Computed values

r²SCAN+rVV10 predicts that TiGa3(112) grown on ZnPdF6(01-12) (remark: this method failed a lab check: work of separation) has an ideal work of separation of 3.12 J/m2.

r²SCAN+rVV10 gives HoTl(100) grown on Cu2ZnGeTe4(001) (remark: this method failed a lab check: work of separation) an ideal work of separation of 2.76 J/m2.

r²SCAN+rVV10 predicts that HfGe2(010) grown on Ba2CaWO6(110) (remark: this method failed a lab check: work of separation) has an ideal work of separation of 1.66 J/m2.

r²SCAN+rVV10 gives TaB(111) grown on CaMg2Bi2(10-11) (remark: this method failed a lab check: work of separation) an ideal work of separation of 1.65 J/m2.

r²SCAN+rVV10 gives CoSi2(110) grown on Ni3P(110) an ideal work of separation of 3.04 J/m2, a smallest cross-interface atomic separation of 2.16 Å and a junction contact potential of 0.12 eV.

r²SCAN+rVV10 gives YPd3(110) grown on YScO3(001) (remark: this method failed a lab check: work of separation) an ideal work of separation of 2.17 J/m2.

r²SCAN+rVV10 gives Sb2Te3(0001) grown on TlInTe2(100) an ideal work of separation of 0.23 J/m2, a smallest cross-interface atomic separation of 3.72 Å and an interfacial dipole energy of 0.02 eV.

r²SCAN+rVV10 predicts that tetragonal PbTiO3(100) grown on PtF4(100) has an ideal work of separation of 1.09 J/m2, a smallest cross-interface atomic separation of 1.77 Å and an interfacial dipole energy of -4.50 eV.

r²SCAN+rVV10 gives CaO(100) grown on MgF2(100) an ideal work of separation of 0.37 J/m2, a smallest cross-interface atomic separation of 2.05 Å and an interfacial dipole energy of -1.34 eV.

r²SCAN+rVV10 gives Ni3Ge(111) grown on PbSe(111) (remark: this method failed a lab check: work of separation) an ideal work of separation of 0.82 J/m2.

r²SCAN+rVV10 predicts that a W(110) coating on YSi(111) has an ideal work of separation of 3.42 J/m2, a work of adhesion Wad (at most 2γ_metal) of 3.42 J/m2, an angle of contact of 97 ° and a metal–substrate distance of 1.91 Å.

r²SCAN+rVV10 predicts that Fm-3m CoSi2(111) on Fm-3m Ir(100) has an ideal work of separation of 4.87 J/m2, a smallest cross-interface atomic separation of 2.27 Å and a junction contact potential of -0.48 eV.

r²SCAN+rVV10 predicts that a Sn(100) coating on LaGaO3(120) (remark: this method failed a lab check: a work of adhesion's change between two substrates) has an ideal work of separation of 0.66 J/m2, a work of adhesion Wad (at most 2γ_metal) of 0.66 J/m2 and an angle of contact of 84 °.

r²SCAN+rVV10 predicts that PdHg(110) grown on NaInSe2(10-14) (remark: this method failed a lab check: work of separation) has an ideal work of separation of 0.81 J/m2.

r²SCAN+rVV10 predicts that P6/mmm ThNi2(10-11) on C2/m As2Te3(100) (remark: this method failed a lab check: work of separation) has an ideal work of separation of 2.10 J/m2.

r²SCAN+rVV10 gives Cd(0001) on CaF2(111) (fluorite structure) (remark: this method failed a lab check: a work of adhesion's change between two substrates) an ideal work of separation of 0.34 J/m2, a work of adhesion Wad (at most 2γ_metal) of 0.34 J/m2 and an angle of contact of 105 °.

r²SCAN+rVV10 gives VN(100) grown on PdTe(10-10) an ideal work of separation of 0.79 J/m2, a smallest cross-interface atomic separation of 2.86 Å and a junction contact potential of -1.19 eV.

r²SCAN+rVV10 gives a NiAl(110) coating on BeO(10−10) (remark: this method failed a lab check: a work of adhesion's change between two substrates) an ideal work of separation of 0.67 J/m2, a work of adhesion Wad (at most 2γ_metal) of 0.67 J/m2 and an angle of contact of 132 °.

r²SCAN+rVV10 predicts that a Mo(110) coating on tungsten carbide-type TaN(10−10) has an ideal work of separation of 3.62 J/m2, a work of adhesion Wad (at most 2γ_metal) of 3.62 J/m2, an angle of contact of 86 ° and a metal–substrate distance of 1.84 Å.

r²SCAN+rVV10 gives CoB(110) grown on Ti3Al(0001) an ideal work of separation of 5.16 J/m2, a smallest cross-interface atomic separation of 2.16 Å and a junction contact potential of 0.95 eV.

r²SCAN+rVV10 gives Ga(001) grown on triclinic HfZrO4(001) [baddeleyite (001)] (remark: this method failed a lab check: work of separation) an ideal work of separation of 0.86 J/m2.

r²SCAN+rVV10 gives VB(010) grown on Pt5Se4(001) an ideal work of separation of 2.92 J/m2, a smallest cross-interface atomic separation of 2.32 Å and a junction contact potential of -1.55 eV.

r²SCAN+rVV10 gives Cd(0001) on NiSi(111) (MnP structure) an ideal work of separation of 1.61 J/m2, a work of adhesion Wad (at most 2γ_metal) of 0.92 J/m2, an angle of contact of 0 ° and a metal–substrate distance of 1.75 Å.

r²SCAN+rVV10 predicts that LiPb(11-20) grown on La2Zr2O7(110) (remark: this method failed a lab check: work of separation) has an ideal work of separation of 0.58 J/m2.